First-principles data

RPBE predicts that V_O near the a-Al₂O₃/a-InGaZn₄O₇ interface (2.2 Å into the amorphous InGaZn4O7 from interface 1, total charge 0, reaction: the O vacancy + H2 → 2 H on its cations) (remark: one path at one site in one model; not checked against measurements) has an EFS relative to neutral site + H₂(g) of 0.67 eV. PBEsol on HSE06 geometries gives S on the O site (SO) in bixbyite In₂O₃ (charge +1, spin 1/2, about C1 symmetry, nucleus: In with 6 O at 2.16 to 2.23 Å, 3.5 Å from the atom with the most spin) (remark: this charge is never the stable one) a ¹¹⁵In nuclear quadrupole coupling constant of 159 MHz and a spin-up minus spin-down electron count in the atom's Voronoi cell of -0.003 electrons. ωB97M-V//r²SCAN+rVV10 gives the etch step *NH2 + *NH → *N + NH3(g) (NH3 forming from NH2 and a neighbouring NH; once the site has reacted with 3 HF) on β-Si₃N₄ (0001), clean surface (1.50 nm² surface cell) (remark: not checked against measurements; the initial surface may have a lower form; the surface is metastable, as it has a lower form) an Ea of 1.19 eV, an Ea,rev (from the adsorbed products) of 1.40 eV and an overall energy barrier, desorption included (largest energy rise from any state to any later state) of 2.49 eV. ωB97X-D3(BJ) gives gaseous [(GaI3)2]⁻ (doublet, rearranged, anion of: gallium triiodide dimer) a Ga-Ga internuclear distance of 2.633 Å and a Ga-I distance (min.) of 2.499 Å. HISS gives O-vacancy defect in a-In-Ga-Zn-O of metal composition In:Ga:Zn = 2:1:2 (atomic) (161-atom supercell, sample 1) (remark: a learned potential made the glass; not checked against measurements) a (+2/0) charge transition level below the conduction band minimum, between the most stable site of each charge state of -0.21 eV. B2GP-PLYP-D3(BJ)//ωB97X-D3(BJ) predicts that the gas-phase reaction e + GeCl(NH₂) → NH₂⁺ + GeCl + 2e (remark: not checked against measurements) has a 0 K thermochemical limit for the reaction of 14.84 eV. ωB97M-V/C-PCM//B3LYP-D4 predicts that Ti-O bond breaking by HF(aq) in TiO₂ modeled as a TiF₃-OTi(OH)₃ cluster (with 3 extra explicit water molecules and 1 M etchant, route where the new group first attaches to the metal) (remark: this method missed its lab check; the change with temperature is unreliable; rough, as its top isn't a saddle; the metal has fewer neighbors than in many solids, so may react far more easily than its film; the metal may hold too few waters; ωB97M-V's barriers on metals are below measured ones; forms with a further bridge, which can be much lower, were left out) has a lg(k/s⁻¹) per bond from Eyring theory at 80 °C and c(etchant) = 1 mol/L of 2.3. transition-state theory on HSE06-D3(BJ)//r²SCAN+rVV10 predicts that the reaction C4H12NOSi* + H* → C4H13NOSi at a full inhibitor layer of bis(dimethylamino)dimethylsilane (bound by SiMe2(NMe2)2 + H* → SiC4H12N* + C2H7N; 1.8 per nm²) on amorphous Al₂O₃ surface with an OH density of 7.2 nm⁻² (1.11 nm² supercell) (remark: r2SCAN+rVV10 missed its lab check on layers' densities and losses; one patch of a glass that a learned potential made; the slab has a lower form) has a base-10 logarithm of the per-site net rate in s⁻¹ at 150 °C, assuming no competing reactions of -1.5, a base-10 logarithm of the per-site net rate in s⁻¹ at 250 °C, assuming no competing reactions of 2.5, a base-10 logarithm of the per-site net rate in s⁻¹ at 350 °C, assuming no competing reactions of 5.2 and a base-10 logarithm of the per-site net rate in s⁻¹ at 450 °C, assuming no competing reactions of 7.1. rev-vdW-DF2 predicts that RuCl₂(CO)₃(ad) + Al(N(CH₃)₂)3(ad) → RuCl(CO)₃(ad) + Al(N(CH₃)₂)3Cl(ad) on RuAl(100) (Al-terminated) (remark: this method puts whole depositions too far uphill) has a ΔEr (each adsorbed species calculated separately) of -0.90 eV. rev-vdW-DF2 predicts that the band of the antisymmetric deformation of CH3 bonded to Ge (2 modes per cell) at the reacting site after the step SiH3CH3(g) → SiH3* + CH3* (at the two atoms of one dimer (bare Ge and bare Ge)) on Si(001)-2×1 with all other surface sites capped by H (cell area 2.4 nm²) (remark: not checked against measurements; the product may have lower forms) has an IR band intensity per simulation cell (electric field along the surface normal) of 0.3 km/mol. r²SCAN+rVV10 on rescaled rev-vdW-DF2 geometries predicts that a single Ag-for-Ta substitution 4.0 Å under the terminating Al plane of Al₃Ta(110) (remark: the same calculation in rev-vdW-DF2 missed its lab check on pure metals) has a substitutional formation energy E_form (Ag supplied by solid silver, Ta removed to solid tantalum) of 2.03 eV. scalar-relativistic r²SCAN gives the Rb–Lu pair (neutral atoms, isolated) (unrestricted formalism, lowest electronic state obtained) a twice the total spin projection (2S_z) at 3.25 Å of 2. r²SCAN+rVV10 gives non-polar orthorhombic HfO₂ (space group Pbcn) doped with 6.25 cat.% Al and charge-balanced by oxygen vacancies on 1.56% of oxygen sites (film constrained in plane to the (111) net of the polar phase, biaxially strained by +2%, own lowest-energy orientation, alloy modeled by one Hf₃₀Al₂O₆₃ SQS) an effective coordination number of Al of 5.4, an average bond length of Al of 1.908 Å, an effective coordination number of Hf of 5.8, an average bond length of Hf of 2.086 Å, an effective coordination number of O of 2.9 and an average bond length of O of 2.073 Å. r2SCAN predicts that a Mo vacancy (VMo) in Mo₅Si₃ (I4/mcm) (remark: this method missed its lab check on diffusion in compounds) has an activation energy for migration along [001] of 2.11 eV and a Q∥c (formation plus migration), stoichiometric crystal at 300 °C of 3.24 eV. LDA predicts that polar orthorhombic (Pca21) Hf0.5Zr0.5O2 with Gd on 6.25% of the cation sites and compensating vacancies on 1.56% of the O sites ((111) film at +3% biaxial strain, one quasi-random Hf15Zr15Gd2O63 cell, uniform polarization reversal through the tetragonal structure) (remark: not checked against measurements) has an energy barrier for polarization reversal of 16.4 meV per formula unit, a ΔE(reversed − initial), same dopant site occupancy of 9.2 meV per formula unit and a spontaneous polarization Ps (half the switched charge along c) of 41.0 μC/cm2. HSE06 on r²SCAN geometries gives an O atom (bonded to 2 Ga and 1 Zn at 1.83 to 1.99 Å) (the higher in coupling of 2 such) in amorphous InGaZnO4 of low density (4.75 g/cm³) (defect-free, quenched sample 1) (remark: such values missed their lab check; a learned potential made the glass) a ¹⁷O quadrupole coupling C_Q (eQV_zz/h) of 5.01 MHz.